Simulation summary

LAK on r²SCAN geometries gives an O atom (bonded to 3 Ga; 2.80 Å from the defect) at an O vacancy (charge 0; the missing O was bonded to 2 In, 1 Ga and 1 Zn; nearest metals Ga at 1.4 Å, In at 2.0 Å, Zn at 2.5 Å, In at 2.7 Å and Zn at 3.2 Å) in InGaZnO4 in the amorphous state (remark: such values missed their lab check; a learned potential made the glass) a quadrupole coupling C_Q of ¹⁷O of 4.69 MHz.